formula; symmetry; case; functional; remark; result
trigonal PtNiAgAl₃; P3m1, No. 156; neutral Pt vacancy (VPt), 24-atom host supercell; r²SCAN; -; "mean outward shift of the defect site's first shell of neighbours -0.033 Å; largest shift of a host atom 0.095 Å"
rhombohedral KNaSn₂Cl₆; R3, No. 146; neutral K vacancy (VK), 40-atom host supercell; PBEsol; -; "mean outward shift of the defect site's first shell of neighbours 0.202 Å; largest shift of a host atom 0.511 Å"
rhombohedral La₃Rh₂; R3̄, No. 148; neutral Rh vacancy (VRh), 30-atom host supercell; r²SCAN; -; "mean outward shift of the defect site's first shell of neighbours 0.058 Å; largest shift of a host atom 0.214 Å"
TaMo3CN3; P3m1; neutral C vacancy, 32-atom cell; r²SCAN; -; "mean outward shift of the defect site's first shell of neighbours 0.030 Å; largest shift of a host atom 0.078 Å"
BaGa2Ge2; Cmcm; neutral Ba vacancy, 30-atom cell; r²SCAN; -; "mean outward shift of the defect site's first shell of neighbours -0.028 Å; largest shift of a host atom 0.086 Å"
monoclinic CdHg₅Te₆; Pm, No. 6; neutral Te vacancy (VTe) (site 2 of 6), 24-atom host supercell; r²SCAN; doubtful: the result may have an error that comes from the set-up or the analysis; mean outward shift of the defect site's first shell of neighbours -0.418 Å
trigonal Ta₃MoC₂; P3m1, No. 156; neutral Ta vacancy (VTa) (site 2 of 3), 24-atom host supercell; r²SCAN; -; "mean outward shift of the defect site's first shell of neighbours 0.008 Å; largest shift of a host atom 0.094 Å"
tetragonal Pt₄GaSn; P4/mmm, No. 123; neutral Pt on the Sn site (PtSn), 24-atom host supercell; r²SCAN; -; "mean outward shift of the defect site's first shell of neighbours -0.026 Å; largest shift of a host atom 0.028 Å"
ordered PtSe₁.₅Te₀.₅; -; neutral Pt vacancy (VPt) (next to 5 Se and 1 Te) in a sheet, 24-atom host supercell; r2SCAN+D3(BJ); doubtful: the cell, or its vacuum, may be too small for this result; "mean outward shift of the defect site's first shell of neighbours 0.136 Å; largest shift of a host atom 0.717 Å"
monoclinic GaAlNSb; Cc, No. 9; neutral N vacancy (VN), 40-atom host supercell; r²SCAN; -; "mean outward shift of the defect site's first shell of neighbours 0.067 Å; largest shift of a host atom 0.436 Å"
monoclinic Cd₅ZnS₆; Pm, No. 6; neutral Cd vacancy (VCd) (site 4 of 5), 24-atom host supercell; r²SCAN; -; "mean outward shift of the defect site's first shell of neighbours -0.046 Å; largest shift of a host atom 0.105 Å"
monoclinic CoAlSi; P2₁/m, No. 11; neutral Co on the Si site (CoSi), 36-atom host supercell; r²SCAN; -; "mean outward shift of the defect site's first shell of neighbours -0.062 Å; largest shift of a host atom 0.214 Å"